Zr8Pd5Pt3Sn2Ge2Si4 in Cm
functional: PET-MAD-S 1.6 (machine-learned potential)
ΔEf: -0.91 eV per atom

A15 Mo3Sn in Pm-3n, point defect Lu_{Sn}, 1-in-8 replacement
functional: r²SCAN+SOC
DOS within ~0.4 eV of EF: 0.554 states/eV per atom

Ta2Nb2W7Mo in P3m1
functional: r2SCAN
lattice parameter along the a axis: 4.534 Å
c-axis lattice parameter: 11.09 Å

terbium scandium germanide TbScGe in I4/mmm
functional: r2SCAN
net magnetic moment μ: 2.33 μB/atom